Task: estimate the PW91 result for Si₅GeN₈ (Cc).
Answer: theoretical maximum gap around the Fermi energy 4.330 eV and theoretical gap between the highest occupied and lowest unoccupied levels 4.330 eV

Task: estimate the LDA result for a neutral V_Te center in wurtzite HgTe (36-atom cell, Hg-rich) (remark: doubtful: it includes the strain energy of another functional's geometry).
Answer: formation energy E_f 2.37 eV

Q: What does r2SCAN+rVV10 give for a 2D slab of SnGeBr₂I₂ (P2/m) (1 layer)?
A: The cleavage energy Ecl is 0.19 J/m².

Task: estimate the HSE06@PBE result for a neutral Ga_Al center (site 3 of 3) in Al₃Ga₂InN₆ (P3m1) (36-atom cell).
Answer: theoretical maximum gap around the Fermi energy 2.390 eV and theoretical gap between the highest occupied and lowest unoccupied levels 2.390 eV

Q: What does LAK give for PtRu₂Pd₃Si₃ (Amm2)?
A: The D(E) averaged from about 0.4 eV below to about 0.4 eV above EF is 0.541 states/eV per atom.

Task: estimate the PBE result for Al₂AgTi (P4/mmm) (remark: doubtful: it includes the strain energy of another functional's geometry).
Answer: enthalpy of formation -0.25 eV/atom

Task: estimate the PBEsol result for a neutral V_O center (site 2 of 2) in Zn₂MgO₃ (Immm) (30-atom cell).
Answer: average outward relaxation of the first-neighbor shell around the defect -0.079 angstrom and greatest distance moved by any host atom 0.264 angstrom

Task: estimate the r2SCAN+D3(BJ) result for a 2D slab of rhombohedral Bi₂Se₃ (R3̄m) (2 layers).
Answer: cleavage energy Ecl 0.32 J/m²

As measured, TiZrO4 (Pbcn) has a formation enthalpy of -2024.1 kJ/mol (298 K).
Q: What does SevenNet-0 (machine-learned potential) give for TiZrO₄ (Pmmm)?
A: The enthalpy of formation is -3.14 eV/atom.

Task: estimate the PBEsol result for Al₂AsSb(112̄0) (R3m) (10.6 Å film) (remark: doubtful: it includes the strain energy of another functional's geometry).
Answer: surface energy γ 0.68 J/m²

Task: estimate the HSE06 result for TaAs₂ (C2/m).
Answer: theoretical gap between the highest occupied and lowest unoccupied levels 0.052 eV

Task: estimate the MACE-MPA-0 (machine-learned potential) result for SiC₃ (P4̄m2).
Answer: GH 158.8 GPa, Hill-averaged Young's modulus 381.5 GPa, Poisson's ratio from the Hill-averaged bulk and shear moduli 0.202, polycrystalline longitudinal elastic wave velocity vl 11.40 km s⁻¹, polycrystalline shear wave velocity 6.972 km s⁻¹ and ΘD (elastic) 1139 K